zinc blende AlAs (F-43m), potassium replacing aluminum / r²SCAN / potassium Bader net charge at a total defect charge of +1 0.73 e / potassium Bader net charge at a total defect charge of 0 0.72 e / potassium Bader net charge at a total defect charge of -2 0.70 e
diffusion of the O vacancy along the (01-12) twin boundary in corundum Al2O3, charge 0 / r²SCAN (remark: not checked against measurements; not relaxed in its magnetic state; a lower path may exist) / activation energy for migration along [2-1-10] 3.72 eV / minimum migration barrier over directions, relative to the bulk value -0.91 eV / migration barrier in the easiest direction minus the bulk's, plus the segregation energy -1.03 eV
Be/Ge co-substituted wurtzite AlN with cation-site fractions of 4.17% Be and 4.17% Ge, zero external stress, random alloy modelled by one Al44Be2Ge2N48 SQS / r2SCAN+rVV10 / average effective coordination number of Al 4.0 / mean bond length at Al sites 1.886 Å / average effective coordination number of Be 4.0 / mean bond length at Be sites 1.825 Å / average effective coordination number of Ge 4.0 / mean bond length at Ge sites 1.871 Å
BN (F-43m), Sb on B's site, neutral, 1e20 defects/cm³ / PBEsol (partly with r2SCAN force constants) + T-matrix and Boltzmann transport (remark: the same calculation in r2SCAN missed its lab check; from a small supercell, whose images affect the defect strongly) / κ_lat(200 K) 304 W/mK / κ_lat(400 K) 211 W/mK / κ_lat(600 K) 193 W/mK
fcc Cu(111) junction with an F areal density of 3 × 10¹⁸ m⁻² between the two Cu leads, aligned leads with parallel close-packed rows, layers given bottom to top / r2SCAN + Landauer transport (remark: this method missed its lab check on sharp joins of pure metals; an idealized interface) / RA 0.250 fΩ m² / mean electron reflection probability 21.8 % / areal Landauer conductance 0.8721 ×10¹⁵ S/m²
amorphous In-Ga-Zn-O (In:Ga:Zn = 1:4:1), O atom (bonded to 1 In and 3 Ga; 3.05 Å from the defect) at an O vacancy (charge 0; the missing O was bonded to 1 In and 2 Ga; nearest metals Ga at 1.3 Å, Ga at 1.7 Å, In at 2.5 Å, Ga at 3.1 Å and Ga at 3.4 Å) / r²SCAN (remark: not checked against measurements; a learned potential made the glass; with the core hole its sign may differ) / initial-state oxygen 1s core-electron binding energy minus its mean value in the film without defects 0.13 eV / O 1s binding energy shift in the initial-state approximation, relative to the same atom without the defect -0.01 eV
gas-phase reaction [BiBr3]2 → 2 BiBr3 / ωB97M-V//PBE0-D3(BJ) (remark: not checked against measurements) / Δ_dissH(298 K) 45.8 kJ/mol / Gibbs energy change on reaction at 298 K and 1 bar -4 kJ/mol / Gibbs energy change on reaction at 500 K and 1 bar -43 kJ/mol / Gibbs energy change on reaction at 700 K and 1 bar -83 kJ/mol
vacuum-separated Hf0.5Zr0.5O2 (001) slab containing 4 cation layers and constructed from the monoclinic structure (space group P21/c), Hf/Zr alternating plane by plane, after adsorption of 2 H2O per side per 27 Å² cell / HSE06 on r2SCAN+rVV10 geometries (remark: not checked against measurements; sensitive to the arrangement of H) / magnitude of the vacuum-level offset between the two faces 0.17 eV / ΔIP vs. bare film (bulk VBM reference, mean of both surfaces) -1.40 eV
gaseous AlH3(NCMe)⁻, doublet, anion of: (acetonitrile)trihydridoaluminium / ωB97X-D3(BJ) / Hirshfeld charge q(Al) 0.20 e / Hirshfeld charge per terminal H on the central Al atom -0.24 e / Hirshfeld charge on the acetonitrile ligand -0.48 e / net Hirshfeld spin population at the Al site 0.05 / Hirshfeld spin population per terminal H on the central Al 0.01 / Hirshfeld spin population on the acetonitrile ligand 0.94
gaseous Ti(SiHCl2)Br3 / ωB97X-D3(BJ) / dipole moment μ 1.51 D
CH3NC adsorbed on Al/Co-terminated CoAl(110) / rev-vdW-DF2 / Bader charge on the adsorbate (net) -0.65 e / work function change upon adsorption at one adsorbate per 0.91 nm² -0.82 eV / maximum harmonic vibrational wavenumber of the adsorbate 3019 1/cm
*CH3O → *CH3 + *O on t-WSi2(112) (tetragonal phase, Si-terminated) / rev-vdW-DF2 (remark: this method missed its lab check; the surface itself rearranges) / activation barrier relative to the adsorbed reactant 2.00 eV
cubic Al2La (Fd-3m), chlorine replacing lanthanum / LAK + defect scattering theory (remark: not checked against measurements) / specific residual resistivity (dilute limit) 58.1 μΩ cm per at.%
OH-terminated amorphous SiO2 (4.1 OH nm⁻²), band of the O-H stretch of weakly hydrogen-bonded OH bonded to Si (one mode per cell) at the reacting site after the step O-H* + SiCl4 → O-SiCl3* + HCl, lateral cell size 1.5 nm² / rev-vdW-DF2 (remark: not checked against measurements; one small patch, and a learned potential made the glass; the product may have lower forms) / out-of-plane IR intensity per cell 12 km/mol
excess chlorine atom in a-TaN, averaged over supercells, no ZPE correction / RPBE on rescaled r2SCAN geometries (remark: not checked against measurements; an unconverged hop may be higher; a most stable site has a host atom moved to another place, and a lower one may have been missed; the glass itself settled at a site, which makes this unsure; the glass itself settled at a saddle, which makes this unsure; leaves out a cell with no converged saddle; for H in metallic glasses such barriers are mostly above the measured ones; a learned potential made the glass) / diffusivity activation energy (Ea) 4.28 eV
gas-phase dissociation CoMe(CO)⁻ → CoMe⁻ + CO / ωB97M-V//ωB97X-D3(BJ) (remark: not checked against measurements; the double hybrid and the other functionals disagree; spin-contaminated; a ground state's spin is unsure) / ΔE_diss(0 K) 1.73 eV
amorphous In-Ga-Zn oxide (In:Ga:Zn = 10:1:1), O atom (neighbours Ga at 1.92 Å (which has 5 O), In at 2.15 Å (4 O), In at 2.16 Å (6 O), In at 2.31 Å (6 O); 2.29 Å from the defect) at an O vacancy holding one H (charge +1; as H on metal; the missing O was bonded to 3 In; nearest metals In at 1.9 Å, In at 2.2 Å, In at 2.8 Å, In at 3.3 Å and In at 3.6 Å) / HSE06 ΔSCF on r2SCAN geometries (remark: not checked against measurements; a learned potential made the glass; without the cell's charged background, about 0.2 eV higher per unit of positive charge) / O 1s chemical shift in binding energy, referenced to the average of all O sites in the defect-free film 0.33 eV
amorphous In-Ga mixed oxide with a molar In-to-Ga ratio of 1:1, Ga atom (neighbours O at 1.83, 1.83, 1.84, 1.96 and 2.25 Å; nearest metal In at 2.95 Å; 3.95 Å from the defect) at interstitial H (charge 0; as H on metal; nearest metals In at 1.9 Å, Ga at 2.3 Å, In at 2.5 Å, Ga at 2.9 Å and In at 3.1 Å) / HSE06 on r2SCAN geometries (remark: a learned potential made the glass; the structure isn't a minimum in HSE06; this form is never the stable one in HSE06) / site-projected s spin magnetisation (PAW sphere) -0.002 electrons / p-electron spin moment of the atom within its PAW sphere 0.001 electrons / d spin density integrated over the atom's PAW sphere 0.002 electrons
gas-phase electron–GeCl4 collision process yielding the GeCl3⁺ fragment ion, a neutral Cl atom and 2 free electrons / B2GP-PLYP-D3(BJ)//ωB97X-D3(BJ) (remark: not checked against measurements) / minimum energy thermochemically required for the reaction at 0 K 12.22 eV
gas-phase dissociative ionization e⁻ + GaMe2(SiH3) → GaMe(SiH3) + CH3⁺ + 2 e⁻ / CCSD(T)//ωB97X-D3(BJ) (remark: not checked against measurements) / minimum energy thermochemically required for the reaction at 0 K 12.97 eV
SiCl2I adsorbed on Si-terminated PtSi(011) (axes b < a < c) / rev-vdW-DF2 (remark: this method missed its lab check) / formation energy ΔEf with respect to gaseous HCl, SiH4, HI and H2 -3.48 eV
orthorhombic ZrSi2 (Cmcm), slip along [10-1] on the (010) plane, glide-plane interlayer distance 1.54 Å, c the shortest and b the longest cell axis / PBEsol on r2SCAN geometries (remark: not checked against measurements) / γ_usf with in-plane atomic positions held fixed and relaxation along the plane normal 1715 mJ/m²
HNMe2 adsorbed on a free monolayer of WSe2, coverage 0.66 per nm², intact / ωB97M-V//r2SCAN+rVV10 (remark: not checked against measurements) / adsorption energy (negative if bound) -0.43 eV
amorphous In-Ga mixed oxide with a molar In-to-Ga ratio of 3:1, O atom (neighbours Ga at 1.80 Å (which has 4 O), In at 2.16 Å (6 O), In at 2.18 Å (5 O); 2.98 Å from the defect) at an O vacancy (charge +2; the missing O was bonded to 2 In and 1 Ga; nearest metals In at 2.5 Å, In at 2.6 Å, Ga at 2.9 Å, Ga at 3.1 Å and In at 3.5 Å), convolved with a 1 eV broadening function, energies calibrated on the observed peak of ZnO / r2SCAN with a full core hole (remark: not checked against measurements; a learned potential made the glass) / oxygen K-edge photoabsorption cross section at peak 1 of 4 1.01 Mb / O K-edge XAS intensity at the top of peak 2 of 4 (as a cross section) 0.76 Mb / O K-edge XANES peak cross-section (peak 3 of 4) 0.72 Mb / photoabsorption cross-section σ at O K-edge peak 4 of 4 0.74 Mb